Calculated properties

fluorinated β-Ga2O3(010) with 11.6×10¹⁴ F/cm², ligand transfer F* + SiHCl(CH3)2 → H* + SiFCl(CH3)2, which hands H to a top Ga atom (originally bonded to 3 F and 2 O), 1.37 nm² cell; r²SCAN+rVV10 (remark: the surface is metastable, as it has a lower form); length of the new H-Ga bond in the product: 1.52 Å
otherwise clean GaAs(001)-c(4×4)α, reaction C2H5* → H* + C2H4(g) (β-hydride elimination; the group's β H atom goes to a surface Ga atom that is two bonds from its site) at the two atoms of one dimer (Ga-C2H5 and bare As), the dimer is the middle one of its block, 1.28 nm² cell; r²SCAN+rVV10; length of the new H-Ga bond in the product: 1.55 Å